We ran r2SCAN on tetragonal C5N4 [I-4] (temperature: 1200) and found that its phonon thermal conductivity along the c axis at 1200 K from r2SCAN Boltzmann transport calculations is 56.03 W/m·K.